Calculations on the reaction SiH3Cl(g) → SiH2Cl* + H* (dissociative adsorption) at neighbouring atoms of two dimers in one row (bare Ge and bare Ge) on clean Si(001)-2x1 (A = 2.36 nm² per surface cell) with r2SCAN+rVV10 (remark: a state with two lone dangling bonds may have a lower, spin-polarized form) yield a bond distance of the new Si-Ge bond in the product state of 2.37 Å and a bond distance of the new H-Ge bond in the product state of 1.53 Å.

With r2SCAN+rVV10, we obtain for the reaction Si2H6(g) → Si2H5* + H* (dissociative adsorption) at the two atoms of one dimer (bare Ge and bare Ge) on clean Ge(001)-(2×1) under −3.0% biaxial strain (A = 2.41 nm² per surface cell) a bond distance of the new Si-Ge bond in the product state of 2.38 Å and a bond distance of the new H-Ge bond in the product state of 1.54 Å.